DFT results

According to DFT-r2SCAN, tetragonal Ru2AlSi (space group P4/mmm, No. 123) has a nearest neighbours (Ru–Al) of 2.54 Å and a nearest neighbours (Ru–Si) of 2.54 Å.
At the r2SCAN+rVV10 level, rhombohedral PaHSI (space group R3m, No. 160) shows a nearest neighbours (Pa–H) of 2.29 Å, a nearest neighbours (Pa–S) of 2.73 Å and a nearest neighbours (H–I) of 3.07 Å.
According to DFT-r2SCAN, orthorhombic Ca5Si2As6 (space group Pbam, No. 55) has a nearest neighbours (Si–As) of 2.34 Å and a nearest neighbours (Ca–As) of 2.90 Å.
At the r2SCAN+rVV10 level, YCuSnSe3 (space group P21/m) shows a nearest neighbours (Cu–Se) of 2.49 Å, a nearest neighbours (Y–Se) of 2.80 Å and a nearest neighbours (Sn–Se) of 3.05 Å.
At the r2SCAN+U level, cubic Rb4AgNp3O12 (space group Im-3m, No. 229) shows a nearest neighbours (Np–O) of 1.91 Å, a nearest neighbours (Ag–O) of 2.40 Å and a nearest neighbours (Rb–O) of 3.05 Å.
According to DFT-r2SCAN, Mg5Rh2AgIn2 (space group P4/mbm) has a nearest neighbours (Mg–Rh) of 2.62 Å, a nearest neighbours (Rh–In) of 2.82 Å and a nearest neighbours (Mg–Ag) of 2.94 Å.
At the DFT-r2SCAN level, hexagonal FeCoPt (space group P63/mmc, No. 194) shows a nearest neighbours (Fe–Co) of 2.38 Å and a nearest neighbours (Pt–Pt) of 2.61 Å.
At the r2SCAN+U level, monoclinic MgTi5O10 (space group P21/m, No. 11) shows a nearest neighbours (Ti–O) of 1.82 Å and a nearest neighbours (Mg–O) of 2.00 Å.
According to DFT-r2SCAN, tetragonal La2ScAg3Sn4 (space group P-4m2, No. 115) has a nearest neighbours (Ag–Sn) of 2.67 Å, a nearest neighbours (Sc–Sn) of 2.88 Å and a nearest neighbours (La–Ag) of 3.49 Å.
At the DFT-r2SCAN level, rhombohedral BaSr2Ag9 (space group R-3m, No. 166) shows a nearest neighbours (Ag–Ag) of 2.86 Å, a nearest neighbours (Sr–Ag) of 3.38 Å and a nearest neighbours (Ba–Ag) of 3.39 Å.
According to r2SCAN+rVV10, C4H8N2O5 (space group Pnma) has a nearest neighbours (H–O) of 0.97 Å, a nearest neighbours (H–N) of 1.04 Å, a nearest neighbours (C–H) of 1.09 Å and a nearest neighbours (C–O) of 1.22 Å.
At the DFT-r2SCAN level, orthorhombic Nb4W3Rh (space group Pmmm, No. 47) shows a nearest neighbours (Nb–W) of 2.75 Å and a nearest neighbours (Nb–Rh) of 2.78 Å.
According to DFT-r2SCAN, LiAg3Pd3O8 (space group C2/m) has a nearest neighbours (Pd–O) of 2.00 Å, a nearest neighbours (Li–O) of 2.06 Å and a nearest neighbours (Ag–O) of 2.07 Å.
At the DFT-r2SCAN level, tetragonal Mn3Si (space group I4/mmm, No. 139) shows a nearest neighbours (Mn–Mn) of 2.55 Å and a nearest neighbours (Mn–Si) of 2.55 Å.
According to DFT-r2SCAN, tetragonal BiNiON (space group P4/nmm, No. 129) has a nearest neighbours (Ni–N) of 1.95 Å and a nearest neighbours (Bi–O) of 2.30 Å.
According to r2SCAN+U, orthorhombic Ba4SrMo3O12 (space group Immm, No. 71) has a nearest neighbours (Mo–O) of 1.85 Å, a nearest neighbours (Sr–O) of 2.28 Å and a nearest neighbours (Ba–O) of 2.96 Å.
According to DFT-r2SCAN, V2IrAl (space group F-43m) has a nearest neighbours (V–Al) of 2.62 Å, a nearest neighbours (V–Ir) of 2.62 Å and a nearest neighbours (V–V) of 2.62 Å.
According to r2SCAN+rVV10, trigonal NaMgSbCl6 (space group P-31c, No. 163) has a nearest neighbours (Mg–Cl) of 2.50 Å, a nearest neighbours (Sb–Cl) of 2.66 Å and a nearest neighbours (Na–Cl) of 2.80 Å.
According to r2SCAN+U+rVV10, tetragonal Fr3Mn2Br7 (space group I4/mmm, No. 139) has a nearest neighbours (Mn–Br) of 2.66 Å and a nearest neighbours (Fr–Br) of 3.68 Å.
At the DFT-r2SCAN level, Ta6WRh (space group I4/mmm) shows a nearest neighbours (Ta–Rh) of 2.79 Å, a nearest neighbours (Ta–W) of 2.79 Å and a nearest neighbours (Ta–Ta) of 2.82 Å.
According to DFT-r2SCAN, Ag2SiSe3 (space group P21/c) has a nearest neighbours (Si–Se) of 2.24 Å and a nearest neighbours (Ag–Se) of 2.66 Å.
At the r2SCAN+rVV10 level, orthorhombic Cs2Ag2VTe4 (space group C222, No. 21) shows a nearest neighbours (V–Te) of 2.60 Å, a nearest neighbours (Ag–Te) of 2.78 Å and a nearest neighbours (Cs–Te) of 3.81 Å.
According to DFT-r2SCAN, tetragonal Ag4SnSb (space group P4/mmm, No. 123) has a nearest neighbours (Ag–Sn) of 2.84 Å and a nearest neighbours (Ag–Sb) of 2.87 Å.
According to DFT-r2SCAN, orthorhombic Pd2AgAu3 (space group Fddd, No. 70) has a nearest neighbours (Pd–Au) of 2.83 Å and a nearest neighbours (Ag–Au) of 2.85 Å.
According to DFT-r2SCAN, orthorhombic LaY3Pd2 (space group Pmc21, No. 26) has a nearest neighbours (Y–Pd) of 2.80 Å and a nearest neighbours (La–Pd) of 2.82 Å.
According to DFT-r2SCAN, rhombohedral SrCa2Ag9 (space group R-3m, No. 166) has a nearest neighbours (Ag–Ag) of 2.82 Å, a nearest neighbours (Ca–Ag) of 3.28 Å and a nearest neighbours (Sr–Ag) of 3.30 Å.
At the DFT-r2SCAN level, trigonal KNaCrO4 (space group P3m1, No. 156) shows a nearest neighbours (Cr–O) of 1.62 Å, a nearest neighbours (Na–O) of 2.27 Å and a nearest neighbours (K–O) of 2.55 Å.
At the DFT-r2SCAN level, monoclinic Li2EuGeSe2S2 (space group C2, No. 5) shows a nearest neighbours (Ge–S) of 2.22 Å, a nearest neighbours (Ge–Se) of 2.36 Å, a nearest neighbours (Li–S) of 2.44 Å and a nearest neighbours (Eu–S) of 3.12 Å.
At the r2SCAN+rVV10 level, monoclinic InGeS3 (space group C2/m, No. 12) shows a nearest neighbours (Ge–S) of 2.22 Å and a nearest neighbours (In–S) of 2.63 Å.
According to r2SCAN+U, cubic double perovskite Sr2CrReO6 has a nearest neighbours (Re–O) of 1.95 Å, a nearest neighbours (Cr–O) of 1.96 Å and a nearest neighbours (Sr–O) of 2.76 Å.
At the r2SCAN+U level, Li3Mn3Ti2O10 (space group P-1) shows a nearest neighbours (Ti–O) of 1.81 Å, a nearest neighbours (Li–O) of 1.91 Å and a nearest neighbours (Mn–O) of 1.92 Å.
According to DFT-r2SCAN, orthorhombic Nb2Pd8Ga (space group Immm, No. 71) has a nearest neighbours (Pd–Ga) of 2.38 Å, a nearest neighbours (Pd–Pd) of 2.68 Å and a nearest neighbours (Nb–Pd) of 2.72 Å.